crystal, space group, case, theory, remark, result
adlayer of hfac on Al/Cu-terminated θ-CuAl2(101), -, "1.88 nm² cell, hfac: hexafluoroacetylacetonate", optB88-vdW//rev-vdW-DF2, not checked against measurements; at best metastable in rev-vdW-DF2, "⟨ΔE_f⟩ per adsorbate at 3.2 nm⁻² vs. H2O(g), CH4(g), HF(g), H2(g) 7.75 eV"
clean (100) facet of TiN, -, "ordered monolayer of the carboxylic acid C13H23F3O2 (R-COOH → RCOO* + ½ H2, R = 12,12,12-trifluorododecyl), areal density 3.74 nm⁻², 1-molecule supercell", BEEF-vdW on rev-vdW-DF2 geometries, this kind of calculation missed its lab check; such changes were mostly too negative, coating-induced work function change 1.11 eV
reaction SiCl* → Cl* + Si* on Si-terminated tetragonal WSi2(112) precovered with 12.1 O per nm², -, supercell area of 1.24 nm², rev-vdW-DF2, "not checked against measurements; the surface itself rearranges; the layer rearranges into a higher form than its reference, and a lower one may exist; an adsorbed state may be short-lived; may include a further rebuilding of the surface; the products may have a lower form, or attract", reaction energy at infinite separation of the adsorbed species -0.30 eV
bare anatase TiO2(101), -, "ordered monolayer of the thiol C6H6S (R-SH → RS* + H*, R = phenyl, H* on a surface anion), 5.17 molecules per nm², 2 per cell", rev-vdW-DF2, "this kind of calculation missed its lab check; such tilts were far too large; not every molecule is bonded to the surface; protons moved, so the layer isn't quite the equation's product", "average cant angle of the tails, measured from the surface normal 27.5 °"
"O vacancy near the SiO2/strained-Si0.75Ge0.25(001) interface, strain set by Si", -, "5.7 Å into the amorphous SiO2 from interface 1, total charge 0, reaction: Si-Si + HF → Si-F + H-Si", HISS, one path at one site in one model; an end point may not be fully relaxed; the reactants have a lower arrangement; not checked against measurements, relative energy of the initial state (zero: separated neutral site and HF gas molecule) 0.11 eV
the reaction Ni(CH2CHCH2)(Cp)* → Ni(cyclo[CCHCHCHCH])(CH2CHCH2)* + H* on Si-terminated NiSi2(111) precovered with 7.8 Cl per nm², -, 1.15 nm² cell, optB88-vdW//rev-vdW-DF2, "the same calculation in rev-vdW-DF2 missed its lab check on clean surfaces' barriers; the surface itself rearranges; the layer rearranges into a higher form than its reference, and a lower one may exist; a lower path may have been missed", barrier height from the adsorbed reactant to the transition state 2.27 eV; transition-state energy relative to the gas-phase reactant 1.42 eV
pristine Si(100) in the p(2×2) asymmetric-dimer structure, -, "one impact of a neutral 25 eV Ar atom, incident 55° off normal, on a line 0.80 Å from Si at the top and 1.31 Å from Si 1.4 Å below the top, slab at 0 K, depth measured down from the highest host atom, negative above it", r2SCAN molecular dynamics, "one trajectory, not a mean", instantaneous projectile kinetic energy (t = 1.2 fs) 25.02 eV; instantaneous projectile kinetic energy (t = 7.1 fs) 24.84 eV; instantaneous projectile kinetic energy (t = 13.1 fs) 23.96 eV; instantaneous projectile kinetic energy (t = 19.2 fs) 21.50 eV; instantaneous projectile kinetic energy (t = 26 fs) 14.47 eV; instantaneous projectile kinetic energy (t = 34.2 fs) 10.55 eV
a-Ga-Zn-O (cation ratio Ga:Zn = 1:5), -, "O atom (bonded to 3 Zn; 2.80 Å from the defect) at an O vacancy holding two H (charge 0; as two H on metals; the missing O was bonded to 1 Ga and 3 Zn; nearest metals Zn at 1.6 Å, Ga at 2.0 Å, Zn at 2.2 Å, Zn at 2.3 Å and Ga at 3.3 Å)", DFT (r2SCAN), not checked against measurements; a learned potential made the glass; with the core hole its sign may differ, initial-state contribution to the O 1s binding energy shift from the average over O atoms in the defect-free film -0.30 eV; initial-state ΔBE(O 1s) vs. the same atom without the defect -0.11 eV
α-Al2O3, R-3c, "Ca on Al's site next to La on Al's site, charge -1, atom: O with 2 Al at 1.78 to 1.89 Å, 1 La at 2.12 Å and 1 Ca at 2.24 Å, 2.1 Å from the defect", r2SCAN ΔSCF, such values missed their lab check, "E_B(O 1s) − E_B(O 1s, perfect crystal) -1.63 eV; initial-state contribution to the O 1s core-level shift relative to the perfect crystal -1.36 eV; final-state contribution to the O 1s core-level shift relative to the perfect crystal -0.27 eV"
luzonite Ga3AlAs4, P-43m, "Ni on Ga's site, an ordered alloy", r2SCAN with HSE06 band edges, this method missed its lab check on levels, no-phonon line energy for electron trapping by the defect in charge state 0 1.11 eV
intergranular diffusion of indium along the Σ3(112)[1-10] symmetrical tilt boundary of bcc molybdenum, -, -, RPBE, the same calculation in r2SCAN missed its lab check, In_Mo–V_Mo pair migration barrier along [1-10] 1.58 eV; In_Mo–V_Mo pair migration barrier along [11-1] 1.36 eV
wurtzite GaN with 33.3% Ca and 16.7% Nb on the cation sublattice, -, "zero stress, single Ga24Ca16Nb8N48 SQS, lowest-energy unconstrained switching path found, 48 f.u. reversed", DFT-PBEsol, not checked against measurements, energy barrier for polarization reversal 30.9 meV per formula unit
gaseous GaCl2(SMe), -, name: dichloro(methanethiolato)gallium, binary-encounter-Bethe (BEB) theory on G0W0 levels//ωB97X-D3(BJ), this method missed its lab check, maximum total electron-impact ionization cross section 16.0 Å²
a-In-Ga-O (cation ratio In:Ga = 1:1), -, "O atom (bonded to 1 In and 2 Ga; 2.78 Å from the defect) at interstitial H (charge -1; as H on metal; nearest metals Ga at 1.6 Å, In at 2.0 Å, Ga at 2.7 Å, In at 2.7 Å and Ga at 3.3 Å)", LAK on r2SCAN geometries, such values missed their lab check; a learned potential made the glass; usually not the lowest form at this charge, oxygen-17 quadrupolar coupling C_Q 4.69 MHz
SiO2 on Si3N4, -, "O vacancy (charge 0; 5.1 Å into the amorphous SiO2 from the interface; nearest its centre are Si at 1.3 Å, Si at 1.3 Å and O at 2.1 Å) in a stack", PBEsol on HSE06 geometries, atoms' shifts narrowly missed their lab check; one small model of the interface, "initial-state O 1s BE with the defect minus that without it, for one atom 3.9 Å from the defect center -0.04 eV; initial-state Si 2p BE with the defect minus that without it, for one atom 4.0 Å from the defect center 0.03 eV; initial-state Si 2p BE with the defect minus that without it, for one atom 4.1 Å from the defect center 0.00 eV"
intermediate of the gas-phase ligand exchange Cu(dmap)2 + SiH2Cl2 → CuH(dmap) + SiHCl2OCH(CH2N(CH3)2)(CH3), -, "doublet, with both the old and the new bonds; dmap: 1-dimethylamino-2-propoxide", ωB97X-D3(BJ), -, length of the Cu–O bond that is cleaved in the reaction 2.31 Å; copper-oxygen bond order from Mayer analysis for the bond that the reaction breaks 0.10; length of the Si–H bond that is cleaved in the reaction 1.66 Å; silicon-hydrogen bond order from Mayer analysis for the bond that the reaction breaks 0.45; separation of the copper and hydrogen atoms between which the reaction forms a bond 1.64 Å; Cu-H Mayer bond order (bond formed by the reaction) 0.47